Computed values

formula & case & functional & remark & result \\
\hline
a Si dangling bond (backed by three O) with added Cl near the interface of SiO2 on Si(001) & 3.1 Å into the amorphous SiO2 from interface 1 & r2SCAN & one site in one model; the site was built around H, so may be tight; a lower structure may be missing; not checked against measurements & chlorine binding energy (positive when bound, relative to the free atom) for a charge-conserving reaction at q = 0 5.10 eV; binding energy referenced to a single Cl atom in vacuum (p-type limit with E_F at the Si VBM, positive for exothermic binding) 5.10 eV; Cl detachment energy to a free atom (electron chemical potential at Si midgap, positive if bound) 5.10 eV; E_bind (isolated Cl atom reference, E_F = E_CBM(Si), > 0 if bound) 5.10 eV \\
a C dangling bond (backed by three C, a C on a Si site of the top layer) with added Cl near the interface of SiO2 on the polar faces of 4H-SiC (model 4) & 1.1 Å into the 4H-SiC from interface 1, the Si face, (0001), of 4H-SiC against SiO2 & HISS & one site in one model; the site was built around H, so may be tight; a lower structure may be missing; not checked against measurements & chlorine binding energy (positive when bound, relative to the free atom) for a charge-conserving reaction at q = 0 2.42 eV; E_bind relative to an isolated Cl atom (Fermi energy at the 4H-SiC VBM, positive for exothermic binding) 0.76 eV; Cl removal energy referenced to the free atom at E_F = (E_c + E_v)/2 of 4H-SiC (positive if bound) 2.42 eV; binding energy relative to an isolated Cl atom with the Fermi level at the conduction band minimum of 4H-SiC (positive = bound) 2.42 eV \\
Ga dangling bond (backed by three N) with added Cl near the interface of SiO2 on the polar faces of GaN & distance from interface 1 0.7 Å, within GaN, (0001) Ga-face in contact with SiO2 & HSE06 & one site in one model; the site was built around H, so may be tight; a lower structure may be missing; the passivant doesn't stay bonded at the defect; the defect moves or rebonds away from this site; not checked against measurements & Cl BE w.r.t. isolated atom (Fermi level at GaN VB maximum, positive = bound) 1.00 eV \\
O vacancy–Cl complex near the amorphous Al2O3/bixbyite In2O3(001) interface & at a depth of 1.9 Å in amorphous Al2O3 from interface 1 & HSE06 & one site in one model; includes a wider rearrangement of the stack; a lower structure may be missing; not checked against measurements & energy gained by binding a free Cl atom with the Fermi level at the top of the valence band of bixbyite In2O3 -0.86 eV; binding energy with respect to free atomic chlorine for a mid-gap Fermi level in bixbyite-type In2O3 (positive means favourable) 0.44 eV; Cl binding energy relative to the gas-phase atom (positive when bound, electron chemical potential at the CBM of bixbyite In2O3) 1.74 eV \\
V_O–Cl complex near the a-SiO2/a-InGaZnO4 interface & at a depth of 1.6 Å in amorphous SiO2 from interface 1 & HSE06 & one site in one model; includes a wider rearrangement of the stack; not checked against measurements & energy required to remove the Cl atom to a free atom, with the Fermi level at the VBM of amorphous InGaZnO4 0.87 eV; energy required to remove the Cl atom to a free atom, with the Fermi level at midgap of amorphous InGaZnO4 2.18 eV; binding energy of Cl relative to a free Cl atom (positive if bound), Fermi level at the CBM of amorphous InGaZnO4 3.49 eV \\
V_O–Cl complex near the a-HfO2/a-In3GaZn2O8 interface & at a depth of 0.1 Å in amorphous HfO2 from interface 1 & HSE06 & one site in one model; a lower structure may be missing; not checked against measurements & energy required to remove the Cl atom to a free atom, with the Fermi level at the VBM of amorphous In3GaZn2O8 -0.35 eV; energy required to remove the Cl atom to a free atom, with the Fermi level at midgap of amorphous In3GaZn2O8 0.78 eV; binding energy of Cl relative to a free Cl atom (positive if bound), Fermi level at the CBM of amorphous In3GaZn2O8 1.91 eV \\
a Si dangling bond (backed by two N and one O) with added Cl near the interface of Si4O5N2 on Si(001) & 1.9 Å into the amorphous Si4O5N2 from interface 1 & r2SCAN & one site in one model; the site was built around H, so may be tight; a lower structure may be missing; not checked against measurements & chlorine binding energy (positive when bound, relative to the free atom) for a charge-conserving reaction at q = 0 4.46 eV; binding energy referenced to a single Cl atom in vacuum (p-type limit with E_F at the Si VBM, positive for exothermic binding) 3.77 eV; Cl detachment energy to a free atom (electron chemical potential at Si midgap, positive if bound) 4.15 eV; E_bind (isolated Cl atom reference, E_F = E_CBM(Si), > 0 if bound) 4.46 eV \\
V_O–Cl complex near the a-HfO2/a-In2O3 interface & at a depth of 5.4 Å in amorphous HfO2 from interface 1 & r2SCAN & one site in one model; a nearby site is lower; a lower state of another sort isn't counted; a lower structure may be missing; not checked against measurements & energy required to remove the Cl atom to a free atom, with the Fermi level at the VBM of amorphous In2O3 1.98 eV; energy required to remove the Cl atom to a free atom, with the Fermi level at midgap of amorphous In2O3 2.54 eV; binding energy of Cl relative to a free Cl atom (positive if bound), Fermi level at the CBM of amorphous In2O3 3.11 eV \\
V_O–Cl complex near the a-Al2O3/a-InGaZnO4 interface & at a depth of 0.2 Å in amorphous InGaZnO4 from interface 1 & HSE06 & one site in one model; not checked against measurements & chlorine binding energy (positive when bound, relative to the free atom) for a charge-conserving reaction at q = +1 3.46 eV \\
As dangling bond (backed by one Al, one Ga and one In) with added Cl near the interface of Al2O3 on As-terminated In0.5Ga0.5As(001) & within In0.5Ga0.5As at 0.8 Å from interface 2, formed by Al2O3 and the lower In0.5Ga0.5As(001) surface terminated by arsenic & HSE06 & one site in one model; the carrier is trapped on other atoms nearby; the site was built around H, so may be tight; a lower structure may be missing; a nearby site is lower; a lower state of another sort isn't counted; not checked against measurements & chlorine binding energy (positive when bound, relative to the free atom) for a charge-conserving reaction at q = 0 2.24 eV \\
a Si dangling bond (backed by one Ge, one O and one Si) with added Cl near the interface of HfO2/SiO2 on Si0.75Ge0.25(001) strained to Si & 0.6 Å into the Si0.75Ge0.25 from interface 1, the upper (001) face of Si0.75Ge0.25 against SiO2 & HISS & one site in one model; the site was built around H, so may be tight; a lower structure may be missing; not checked against measurements & chlorine binding energy (positive when bound, relative to the free atom) for a charge-conserving reaction at q = 0 3.83 eV; Cl BE w.r.t. isolated atom (Fermi level at Si0.75Ge0.25 VB maximum, positive = bound) 3.49 eV; binding energy with respect to free atomic chlorine for a mid-gap Fermi level in Si0.75Ge0.25 (positive means favourable) 3.83 eV; E_b vs. free Cl atom (E_F = E_c of Si0.75Ge0.25, > 0 if bound) 3.83 eV \\
Si dangling bond (backed by three O) with added Cl near the interface of SiO2 on Si0.75Ge0.25(110) strained to Si & at a depth of 4.3 Å in amorphous SiO2 from interface 2 & HSE06 & one site in one model; the site was built around H, so may be tight; a lower structure may be missing; not checked against measurements & chlorine binding energy (positive when bound, relative to the free atom) for a charge-conserving reaction at q = 0 4.67 eV; Cl BE w.r.t. isolated atom (Fermi level at Si0.75Ge0.25 VB maximum, positive = bound) 4.10 eV; binding energy with respect to free atomic chlorine for a mid-gap Fermi level in Si0.75Ge0.25 (positive means favourable) 4.54 eV; E_b vs. free Cl atom (E_F = E_c of Si0.75Ge0.25, > 0 if bound) 4.67 eV \\
V_O–Cl complex near the a-HfO2/a-InGa3Zn2O8 interface & at a depth of 0.7 Å in amorphous InGa3Zn2O8 from interface 1 & HISS & one site in one model; includes a wider rearrangement of the stack; not checked against measurements & chlorine binding energy (positive when bound, relative to the free atom) for a charge-conserving reaction at q = +1 3.92 eV \\